DFT results

With PBEsol, we obtain for orthorhombic PbS2 (Pnnm, #58) a volume of 27.3 Å^3/atom.
Calculations on triclinic K4PdP2S8 (P-1, #2) with MACE-MPA-0+D3(BJ) (machine-learned potential) yield a volume of 25.5 Å^3/atom.